DFT results

With revPBE, we obtain for a (010) slab of Co-Ag-Cu compound CoAgCu₃ (space group #44) (thickness t = 3.6 Å) a calculated bandgap of 0.0 eV.